Within PBEsol, monoclinic Mg$_6$Zn$_3$HgS$_2$Te$_8$ (Cm, no. 8) (-2% biaxial strain parallel to (100)) is found to have an energy relative to the unstrained cell of 5.576 meV/atom and a mean in-plane stress, positive in tension of -1.543 GPa. Within r2SCAN, trigonal GaAl$_2$P$_3$ (P3m1, no. 156) (uniaxially strained by -1.6% along [0001]) is found to have an energy relative to the unstrained cell of 2.863 meV/atom and a uniaxial stress, positive in tension of -2.700 GPa. Within PBEsol, cubic Cs$_2$NaCoC$_6$N$_6$ (Fm$\bar{3}$m, no. 225) (+3.6% biaxial strain parallel to (001)) is found to have an energy relative to the unstrained cell of 7.274 meV/atom and a mean in-plane stress, positive in tension of 1.531 GPa. Within PET-MAD-S 1.6 (machine-learned potential), CrV3P4 (Pm) (+2% biaxial strain in the (001) plane) is found to have an energy relative to the unstrained cell of 8.736 meV/atom and a mean in-plane stress, positive in tension of 5.185 GPa. hexagonal Sc$_3$As$_2$Se (P6$_3$/mmc, no. 194) (uniaxially strained by +3% along [0001]) was studied in PET-OMat-S (machine-learned potential), where its energy relative to the unstrained cell equals 6.048 meV/atom and its uniaxial stress, positive in tension equals 3.128 GPa. Within PBEsol, Ruddlesden–Popper Sr$_3$V$_2$O$_7$ (uniaxially strained by +1.2% along [100]) (remark: doubtful) is found to have an energy relative to the unstrained cell of 1.314 meV/atom and a uniaxial stress, positive in tension of 2.823 GPa. BaTi2O5 (C2/m) (+3.38% shear strain between [100] and [010]) was studied in SevenNet-l3i5 (machine-learned potential), where its energy relative to the unstrained cell equals 1.660 meV/atom and its shear stress equals 2.425 GPa. orthorhombic MnAl$_6$ (uniaxially strained by -2.4% along [010]) was studied in PET-OMat-S (machine-learned potential), where its energy relative to the unstrained cell equals 4.207 meV/atom and its uniaxial stress, positive in tension equals -3.630 GPa. Within MACE-MPA-0+D3(BJ) (machine-learned potential), SnIBr2 (C2/m) (-3% biaxial strain in the (001) plane, other dimensions held) is found to have an energy relative to the unstrained cell of 5.983 meV/atom and a mean in-plane stress, positive in tension of -0.840 GPa. Within PBEsol, tetragonal HfZrPt$_2$Pd$_4$ (P4/mmm, no. 123) (-1.6% biaxial strain parallel to (110)) is found to have an energy relative to the unstrained cell of 8.466 meV/atom and a mean in-plane stress, positive in tension of -5.612 GPa. Co7Sn (Fm-3m) (+2.4% uniaxial strain along [110]) was studied in LAK (remark: doubtful), where its energy relative to the unstrained cell equals 0.991 meV/atom and its uniaxial stress, positive in tension equals 0.474 GPa. Within PBEsol, Fe5BGe2 (I4/mcm) (+2% biaxial strain in the (100) plane) (remark: doubtful) is found to have an energy relative to the unstrained cell of 7.461 meV/atom. trigonal Pt$_2$Ni$_3$Pb$_4$ (P3m1, no. 156) (-0.75% biaxial strain parallel to (0001)) was studied in SevenNet-0 (machine-learned potential), where its energy relative to the unstrained cell equals 1.007 meV/atom and its mean in-plane stress, positive in tension equals -1.093 GPa. monoclinic Au$_7$Ag$_2$In$_2$ (C2/m, no. 12) (+1% [001] uniaxial strain, lateral dimensions fixed) was studied in MACE-MPA-0 (machine-learned potential), where its energy relative to the unstrained cell equals 0.713 meV/atom and its uniaxial stress, positive in tension equals 1.127 GPa. Within PET-OMAD-S (machine-learned potential), trigonal Nb$_2$WSi$_3$C$_6$ (P3m1, no. 156) (uniaxially strained by +1% along [1$\bar{1}$00]) is found to have an energy relative to the unstrained cell of 0.975 meV/atom and a uniaxial stress, positive in tension of 2.600 GPa. Within r2SCAN, cubic BaRhSi (P2$_1$3, no. 198) (-3% biaxial strain parallel to (110)) (remark: doubtful) is found to have an energy relative to the unstrained cell of 11.14 meV/atom. foordite (SnNb$_2$O$_6$) (+4.5% biaxial strain parallel to (001)) was studied in PET-MAD-S 1.6 (machine-learned potential), where its energy relative to the unstrained cell equals 31.49 meV/atom and its mean in-plane stress, positive in tension equals 8.233 GPa. Within PET-OMat-S (machine-learned potential), orthorhombic RbNa$_5$As$_2$ (Immm, no. 71) (-0.5% biaxial strain parallel to (010)) is found to have an energy relative to the unstrained cell of 0.162 meV/atom and a mean in-plane stress, positive in tension of -0.156 GPa. Within PET-MAD-S 1.6 (machine-learned potential), monoclinic Rb$_2$N$_2$F (C2/m, no. 12) (shear strain of +1.2% between the [001] and [010] directions) is found to have an energy relative to the unstrained cell of 0.171 meV/atom and a shear stress of 0.169 GPa. Within PBEsol, orthorhombic SnPtO$_4$ (Cmmm, no. 65) (-1.5% biaxial strain parallel to (100)) is found to have an energy relative to the unstrained cell of 9.502 meV/atom and a mean in-plane stress, positive in tension of -9.191 GPa. PtLi7 (Fm-3m) (+1% biaxial strain in the (001) plane) was studied in MACE-MPA-0 (machine-learned potential), where its energy relative to the unstrained cell equals 0.106 meV/atom and its mean in-plane stress, positive in tension equals 0.099 GPa. Within MACE-MPA-0 (machine-learned potential), tetragonal RuIr$_8$ (I4/mmm, no. 139) (+3% [100] uniaxial strain, lateral dimensions fixed) is found to have an energy relative to the unstrained cell of 26.91 meV/atom and a uniaxial stress, positive in tension of 18.70 GPa. Within r2SCAN, orthorhombic Al$_3$B$_4$P$_5$As$_2$ (Imm2, no. 44) (+0.75% biaxial strain parallel to (010)) is found to have an energy relative to the unstrained cell of 1.535 meV/atom and a mean in-plane stress, positive in tension of 2.143 GPa. Within r2SCAN, trigonal GaAl$_5$As$_4$Sb$_2$ (P3m1, no. 156) (shear strain of +5.4% between the [0001] and [1$\bar{1}$00] directions) is found to have an energy relative to the unstrained cell of 7.133 meV/atom and a shear stress of 1.686 GPa. Within PBEsol, SrMgSi (Pnma) (+1% uniaxial strain along [100]) is found to have an energy relative to the unstrained cell of 0.685 meV/atom and a uniaxial stress, positive in tension of 0.911 GPa. monoclinic In$_2$GaAlO$_6$ (Cm, no. 8) (+1% (010) biaxial strain, out-of-plane dimension fixed) was studied in SevenNet-0 (machine-learned potential), where its energy relative to the unstrained cell equals 2.145 meV/atom and its mean in-plane stress, positive in tension equals 2.729 GPa. rhombohedral KNbO$_3$ (R3m, no. 160) (-3% biaxial strain parallel to (11$\bar{2}$0)) was studied in r2SCAN, where its energy relative to the unstrained cell equals 20.76 meV/atom and its mean in-plane stress, positive in tension equals -9.627 GPa. Within r2SCAN, tetragonal AgCuHgSnTe$_4$ (I$\bar{4}$, no. 82) (uniaxially strained by -1.5% along [100]) is found to have an energy relative to the unstrained cell of 0.662 meV/atom and a uniaxial stress, positive in tension of -0.420 GPa. Within PBEsol, wurtzite InP (P63mc) (-0.8% biaxial strain in the (10-10) plane) is found to have an energy relative to the unstrained cell of 1.288 meV/atom and a mean in-plane stress, positive in tension of -1.010 GPa. trigonal Rh$_3$Zn$_2$Sb (P$\bar{3}$m1, no. 164) (-2.4% [11$\bar{2}$0] uniaxial strain, lateral dimensions fixed) was studied in LDA (remark: doubtful), where its energy relative to the unstrained cell equals 7.965 meV/atom. Within GFN1-xTB (tight binding), MoRh8 (I4/mmm) (-1% biaxial strain in the (001) plane) is found to have an energy relative to the unstrained cell of 2.407 meV/atom and a mean in-plane stress, positive in tension of -2.629 GPa. alpha′-Ag$_3$In (Pm$\bar{3}$m, no. 221) (uniaxially strained by -1.2% along [110]) was studied in SevenNet-l3i5 (machine-learned potential), where its energy relative to the unstrained cell equals 0.217 meV/atom and its uniaxial stress, positive in tension equals -0.317 GPa.